{"formula": "rhombohedral Ru7Ta6", "sg": "R-3m", "case": "neutral vacant Ru site (6-fold site), 52-atom cell, Ta-rich growth conditions", "xc": "DFT (PBEsol)", "defect formation enthalpy ΔHf [eV]": 1.76}
{"formula": "tetragonal GaTi3C", "sg": "P4/mbm", "case": "(100) slab, t_film = 11.6 Å", "xc": "DFT (PBEsol)", "surface formation energy [J m⁻²]": 2.49}
{"formula": "rhombohedral ordered Mg0.4Zn0.6S0.2Se0.8", "sg": "R3m", "case": "(11-20) slab, t_film = 8.0 Å", "xc": "HISS", "remark": "doubtful: it includes the strain energy of another functional's geometry", "surface formation energy [J m⁻²]": 0.43}
{"formula": "Cd3Hg2S2Te3", "sg": "Cm", "case": "(010) surface, 6.6 Å film", "xc": "HSE06 hybrid DFT", "calculated minimum direct band gap [eV]": 2.031}
{"formula": "cubic RhRuHf2", "sg": "Fm-3m", "xc": "DFT (PBEsol)", "ΔEf [eV per atom]": -0.78}
{"formula": "cadmium(II) oxide", "case": "thin (101)-oriented layer, ≈10 Å thick, Cd → Zn substitution at the outermost Cd sites", "xc": "DFT-LDA", "calculated minimum direct band gap [eV]": 0.891}
{"formula": "cubic Ir7Ti4Si6", "sg": "Im-3m", "case": "Nb incorporated on the Ti sublattice, substituted fraction x = 1/8", "xc": "DFT (PBEsol)", "substitution energy E_sub [eV]": 1.16}
{"formula": "L10 CoNi", "sg": "P4/mmm", "case": "(110) surface, 10.3 Å film", "xc": "WC", "DOS within ~0.2 eV of EF [states/eV per atom]": 1.260, "spin polarization near EF [%]": -73.52, "maximum atom-resolved spin moment [μ_B]": 1.911}
{"formula": "trigonal ordered Hg0.5Zn0.5Se", "sg": "P3m1", "xc": "r2SCAN meta-GGA", "cell parameter a [Å]": 4.166, "unit-cell edge length c [Å]": 27.67}
{"formula": "trigonal PdLi2Br6", "sg": "P-31m", "case": "2D slab, N = 2 layers", "xc": "DFT-LDA", "electron affinity [eV]": 5.86}
{"formula": "hexagonal GaPt2Y", "sg": "P63/mmc", "case": "(10-10) slab, t_film = 11.3 Å", "xc": "HSE06 hybrid DFT", "remark": "doubtful: it includes the strain energy of another functional's geometry", "surface formation energy [J m⁻²]": 1.82}
{"formula": "monoclinic ordered Cs0.5K0.5HfTe2", "sg": "Pm", "xc": "HISS", "calculated electronic band gap [eV]": 0.00}
{"formula": "cubic Rh6IrSc", "sg": "Fm-3m", "case": "Lu incorporated on the Sc sublattice, substituted fraction x = 1/4", "xc": "DFT (PBEsol)", "substitution energy E_sub [eV]": 0.57}
{"formula": "GaIn5TeSe5", "case": "neutral vacant In site (site 3 of 5) in a sheet, supercell of 36 atoms", "xc": "r2SCAN meta-GGA", "geometric thickness (center to center of the outermost atoms) [Å]": 5.607, "mean radial displacement of the defect's first coordination shell (positive outward) [Å]": -0.725, "maximum change in position of a host atom [Å]": 1.381}
{"formula": "tetragonal CoY2MgC", "sg": "P4/mmm", "xc": "HISS", "elastic constant C33 [GPa]": 316.2, "elastic constant C44 [GPa]": 58.44, "Poisson's ratio νH in the Hill approximation": 0.266}
{"formula": "La4Ag3AuSi4", "sg": "Imm2", "xc": "r2SCAN meta-GGA", "average volume per atom [Å3/atom]": 23.6}